A Zn atom occupying a Hf lattice site (Zn_Hf) in HfO4Zr in Pc, #7 (an ordered alloy, in its lowest form at each charge) was studied in HSE06 hybrid DFT (remark: a doubtful state; not checked against measurements), where its ΔE^f (q = 0, hydrostatic, ΔV/V0 = -1.5%) equals 85 meV, its ΔE^f (q = 0, hydrostatic, ΔV/V0 = +1.5%) equals -89 meV, its ΔE_form (-2% biaxial strain, (001) plane, q = 0) equals -16 meV, its ΔE_form (+2% biaxial strain, (001) plane, q = 0) equals -51 meV, its ΔE^f (q = 0, σ ∥ [100], ε = -1%) equals -33 meV and its ΔE^f (q = 0, σ ∥ [100], ε = +1%) equals 26 meV.

A Pb atom occupying a Si lattice site (Pb_Si) in β-N4Si3 (in its lowest form at each charge) was studied in HSE06 hybrid DFT (remark: not checked against measurements), where its ΔE^f (q = 0, hydrostatic, ΔV/V0 = -1.5%) equals 353 meV, its ΔE^f (q = 0, hydrostatic, ΔV/V0 = +1.5%) equals -346 meV, its ΔE_form (-2% biaxial strain, (001) plane, q = 0) equals 690 meV, its ΔE_form (+2% biaxial strain, (001) plane, q = 0) equals -690 meV, its E_form(ε = -1%) − E_form(ε = 0), uniaxial σ ∥ [100], q = 0, lowest-energy orientation equals 67 meV and its E_form(ε = +1%) − E_form(ε = 0), uniaxial σ ∥ [100], q = 0, lowest-energy orientation equals -124 meV.

Within HSE06 hybrid DFT, a Tc atom occupying a Zr lattice site (Tc_Zr) in m-O2Zr (in its lowest form at each charge) (remark: the supercell may bias an open shell's anisotropy; not checked against measurements) is found to have a ΔE^f (q = 0, hydrostatic, ΔV/V0 = -1.5%) of -32 meV, a ΔE^f (q = 0, hydrostatic, ΔV/V0 = +1.5%) of 38 meV, a ΔE_form (-2% biaxial strain, (001) plane, q = 0) of -186 meV, a ΔE_form (+2% biaxial strain, (001) plane, q = 0) of 161 meV, a ΔE^f (q = 0, σ ∥ [100], ε = -1%) of -4 meV and a ΔE^f (q = 0, σ ∥ [100], ε = +1%) of 7 meV.

Within HSE06 hybrid DFT, an interstitial Li atom complexed with substitutional Zn (Li_i–Zn_Si) in Si-I (in its lowest form at each charge) is found to have a ΔE^f (q = 0, hydrostatic, ΔV/V0 = -1.5%) of 76 meV, a ΔE^f (q = 0, hydrostatic, ΔV/V0 = +1.5%) of -77 meV, a formation energy shift for q = 0 under -2% in-plane biaxial strain on (001), energetically preferred orientation of 53 meV, a formation energy shift for q = 0 under +2% in-plane biaxial strain on (001), energetically preferred orientation of -188 meV, an E_form(ε = -1%) − E_form(ε = 0), uniaxial σ ∥ [110], q = 0, lowest-energy orientation of -24 meV and an E_form(ε = +1%) − E_form(ε = 0), uniaxial σ ∥ [110], q = 0, lowest-energy orientation of -58 meV.

Within HSE06 hybrid DFT, a Si vacancy complexed with an O atom occupying a C lattice site (V_Si–O_C) in 4H-CSi (in its lowest form at each charge) (remark: not checked against measurements) is found to have a ΔEf (q = +1, EF = E_VBM) at a hydrostatic volume change ΔV/V0 = -1.5% of 8 meV, a ΔEf (q = +1, EF = E_VBM) at a hydrostatic volume change ΔV/V0 = +1.5% of -21 meV, a formation energy at -2% (001) biaxial strain relative to the unstrained crystal, charge state +1, Fermi level at the valence band maximum of 87 meV, a formation energy at +2% (001) biaxial strain relative to the unstrained crystal, charge state +1, Fermi level at the valence band maximum of -71 meV, a formation enthalpy change of the defect in charge state +1 with uniaxial loading along [100] to -1% strain, preferred orientation, Fermi energy at the valence-band edge of 11 meV and a formation enthalpy change of the defect in charge state +1 with uniaxial loading along [100] to +1% strain, preferred orientation, Fermi energy at the valence-band edge of -19 meV.

Within HSE06 hybrid DFT, a F atom occupying an O lattice site complexed with an Al atom occupying a Hf lattice site (F_O–Al_Hf) in monoclinic HfO2 (in its lowest form at each charge) (remark: not checked against measurements) is found to have a ΔE^f (q = 0, hydrostatic, ΔV/V0 = -1.5%) of -58 meV, a ΔE^f (q = 0, hydrostatic, ΔV/V0 = +1.5%) of 52 meV, a ΔE_form (-2% biaxial strain, (001) plane, q = 0) of -333 meV, a ΔE_form (+2% biaxial strain, (001) plane, q = 0) of 178 meV, a ΔE^f (q = 0, σ ∥ [100], ε = -1%) of -18 meV and a ΔE^f (q = 0, σ ∥ [100], ε = +1%) of 19 meV.

Substitutional Ga (Ga_C) in C in Fd-3m, #227 (in its lowest form at each charge) was studied in HSE06 hybrid DFT, where its ΔEf (q = -1, EF = E_VBM) at a hydrostatic volume change ΔV/V0 = -1.5% equals 481 meV, its ΔEf (q = -1, EF = E_VBM) at a hydrostatic volume change ΔV/V0 = +1.5% equals -471 meV, its ΔEf at -2% biaxial strain in the (001) plane, lowest-energy defect orientation, q = -1, EF = E_VBM equals 989 meV, its ΔEf at +2% biaxial strain in the (001) plane, lowest-energy defect orientation, q = -1, EF = E_VBM equals -1354 meV, its formation enthalpy change of the defect in charge state -1 with uniaxial loading along [110] to -1% strain, preferred orientation, Fermi energy at the valence-band edge equals 225 meV and its formation enthalpy change of the defect in charge state -1 with uniaxial loading along [110] to +1% strain, preferred orientation, Fermi energy at the valence-band edge equals -338 meV.

A Ni atom occupying a La lattice site (Ni_La) in hexagonal La2O3 in P-3m1, #164 (in its lowest form at each charge) was studied in HSE06 hybrid DFT (remark: the supercell may bias an open shell's anisotropy; not checked against measurements), where its ΔEf (q = -1, EF = E_VBM) at a hydrostatic volume change ΔV/V0 = -1.5% equals -28 meV, its ΔEf (q = -1, EF = E_VBM) at a hydrostatic volume change ΔV/V0 = +1.5% equals 6 meV, its formation energy at -2% (001) biaxial strain relative to the unstrained crystal, charge state -1, Fermi level at the valence band maximum equals -316 meV, its formation energy at +2% (001) biaxial strain relative to the unstrained crystal, charge state -1, Fermi level at the valence band maximum equals 88 meV, its formation enthalpy change of the defect in charge state -1 with uniaxial loading along [100] to -1% strain, preferred orientation, Fermi energy at the valence-band edge equals -75 meV and its formation enthalpy change of the defect in charge state -1 with uniaxial loading along [100] to +1% strain, preferred orientation, Fermi energy at the valence-band edge equals -20 meV.

Within HSE06 hybrid DFT, a Pd atom occupying an Al lattice site (Pd_Al) in α-Al2O3 in R-3c, #167 (in its lowest form at each charge) (remark: not checked against measurements) is found to have a ΔEf (q = +1, EF = E_VBM) at a hydrostatic volume change ΔV/V0 = -1.5% of 128 meV, a ΔEf (q = +1, EF = E_VBM) at a hydrostatic volume change ΔV/V0 = +1.5% of -123 meV, a formation energy at -2% (001) biaxial strain relative to the unstrained crystal, charge state +1, Fermi level at the valence band maximum of 324 meV, a formation energy at +2% (001) biaxial strain relative to the unstrained crystal, charge state +1, Fermi level at the valence band maximum of -112 meV, a formation enthalpy change of the defect in charge state +1 with uniaxial loading along [100] to -1% strain, preferred orientation, Fermi energy at the valence-band edge of 58 meV and a formation enthalpy change of the defect in charge state +1 with uniaxial loading along [100] to +1% strain, preferred orientation, Fermi energy at the valence-band edge of -18 meV.

Within HSE06 hybrid DFT, interstitial N complexed with a Si atom occupying an Al lattice site (N_i–Si_Al) in wurtzite AlN in P6_3mc, #186 (in its lowest form at each charge) (remark: not checked against measurements) is found to have a ΔEf (q = +1, EF = E_VBM) at a hydrostatic volume change ΔV/V0 = -1.5% of 148 meV, a ΔEf (q = +1, EF = E_VBM) at a hydrostatic volume change ΔV/V0 = +1.5% of -142 meV, a formation energy at -2% (001) biaxial strain relative to the unstrained crystal, charge state +1, Fermi level at the valence band maximum of 208 meV, a formation energy at +2% (001) biaxial strain relative to the unstrained crystal, charge state +1, Fermi level at the valence band maximum of -262 meV, a formation enthalpy change of the defect in charge state +1 with uniaxial loading along [100] to -1% strain, preferred orientation, Fermi energy at the valence-band edge of -56 meV and a formation enthalpy change of the defect in charge state +1 with uniaxial loading along [100] to +1% strain, preferred orientation, Fermi energy at the valence-band edge of -94 meV.

Within HSE06 hybrid DFT, a Rh atom occupying a Ga lattice site (Rh_Ga) in GaInO4Zn in P2/m, #10 (with its cations ordered, in its lowest form at each charge) (remark: the supercell may bias an open shell's anisotropy; not checked against measurements) is found to have a ΔEf (q = +1, EF = E_VBM) at a hydrostatic volume change ΔV/V0 = -1.5% of 86 meV, a ΔEf (q = +1, EF = E_VBM) at a hydrostatic volume change ΔV/V0 = +1.5% of -82 meV, a formation energy at -2% (001) biaxial strain relative to the unstrained crystal, charge state +1, Fermi level at the valence band maximum of 9 meV, a formation energy at +2% (001) biaxial strain relative to the unstrained crystal, charge state +1, Fermi level at the valence band maximum of -13 meV, a strain-induced shift in formation energy for charge state q = +1 with EF at the valence band maximum, uniaxial stress along [100], ε = -1% of -25 meV and a strain-induced shift in formation energy for charge state q = +1 with EF at the valence band maximum, uniaxial stress along [100], ε = +1% of 23 meV.

Within HSE06 hybrid DFT, a C atom occupying an O lattice site (C_O) in rocksalt MgO (in its lowest form at each charge) (remark: the supercell may bias an open shell's anisotropy; not checked against measurements) is found to have a ΔEf (q = -1, EF = E_VBM) at a hydrostatic volume change ΔV/V0 = -1.5% of 154 meV, a ΔEf (q = -1, EF = E_VBM) at a hydrostatic volume change ΔV/V0 = +1.5% of -151 meV, a ΔEf at -2% biaxial strain in the (001) plane, lowest-energy defect orientation, q = -1, EF = E_VBM of 228 meV, a ΔEf at +2% biaxial strain in the (001) plane, lowest-energy defect orientation, q = -1, EF = E_VBM of -300 meV, a formation enthalpy change of the defect in charge state -1 with uniaxial loading along [110] to -1% strain, preferred orientation, Fermi energy at the valence-band edge of 8 meV and a formation enthalpy change of the defect in charge state -1 with uniaxial loading along [110] to +1% strain, preferred orientation, Fermi energy at the valence-band edge of -133 meV.